Calculated properties

Q: What does RPBE+D3 give for wurtzite aluminum antimonide [P6_3mc, No. 186]?
A: The B0 is 53 GPa.
As measured, AlSb (F-43m) has a bulk modulus of 59 GPa (polycrystal, 298 K).

Q: What does PET-OMAD-S (machine-learned potential) give for SiGe [R-3m, No. 166]?
A: The B0 is 76 GPa.

Task: estimate the r2SCAN meta-GGA result for ZrTa [Cmmm, No. 65].
Answer: B0 136 GPa

Task: estimate the PET-MAD-S 1.6 (machine-learned potential) result for GeNb3C3Sn [Pm, No. 6].
Answer: B0 103 GPa